Simulation summary

compound  symmetry  theory  remark  result  experimental value
RbBe2MnCl8  P-1  r2SCAN+U+rVV10  -  atomic volume 22.4 Å³/atom  -
Al1 Mn1 V6  No. 38  r2SCAN + SOC  -  anisotropy constant K 0.040 MJ/m³; magnetocrystalline energy 0.0067 meV per magnetic atom  -
CaRh2Sb2  P4/nmm  DFT (r2SCAN)  -  occupation n_4d per Rh atom 8.6; EF-referenced center of mass of the occupied Rh 4d partial DOS -2.73 eV; occupation n_5s per Sb atom 1.6; EF-referenced center of mass of the occupied Sb 5s partial DOS -10.24 eV; occupation n_5p per Sb atom 3.5; EF-referenced center of mass of the occupied Sb 5p partial DOS -3.91 eV  -
TlPdInF6  C2  hybrid DFT (HSE06)  -  theoretical band gap 3.48 eV  -
ordered In0.5Ga0.5N  No. 122  DFT (r2SCAN)  -  bulk modulus 166 GPa  -
Ag3 Au1 Ca3  No. 148  DFT (r2SCAN)  -  atomic volume 24.3 Å³/atom  -
Ag4 Zr3  No. 139  DFT (r2SCAN)  -  shear modulus 48.0 GPa; E-modulus 127 GPa; ν 0.32; theoretical density 8.57 g cm⁻³; bulk modulus B 118 GPa; A^U 1.3  -
Mn1 Pu2 Rb1 Se4  No. 63  r2SCAN+rVV10  -  formation enthalpy -1.62 eV/atom  -
LaRh4Zn8  I4/mmm  DFT (r2SCAN)  -  mean atoms-in-molecules (AIM) charge on La 1.53 e; mean atoms-in-molecules (AIM) charge on Rh -0.76 e; mean atoms-in-molecules (AIM) charge on Zn 0.19 e  -
Cu3 Mn1 Pt12  No. 123  DFT (r2SCAN)  -  mean atoms-in-molecules (AIM) charge on Mn 1.14 e; mean atoms-in-molecules (AIM) charge on Pt -0.22 e; mean atoms-in-molecules (AIM) charge on Cu 0.51 e  -
hemimorphite (Zn4Si2O7(OH)2·H2O)  -  r2SCAN shifted to the HSE06 gap  -  long-wavelength refractive index 1.59; high-frequency relative permittivity 2.52; n(589 nm) 1.60; long-wavelength birefringence 0.024; double refraction for 589 nm light 0.024; reciprocal dispersive power 59  refractive index 1.62 (hemimorphite, at 589 nm, mean index), size of the birefringence 0.022 (hemimorphite, single crystal, n_gamma minus n_alpha, natural mineral)
Pd2 Ti1 Zn1  No. 59  DFT (r2SCAN)  metallic, and in good metals electrons carry most of the heat  ratio of bulk to shear moduli (K/G) 3.17; longitudinal elastic wave velocity (vl) 5.11 km s⁻¹; shear wave velocity 2.41 km s⁻¹; average speed of sound 2.71 km s⁻¹; ΘD 330 K; minimum phonon thermal conductivity 0.92 W/m·K  -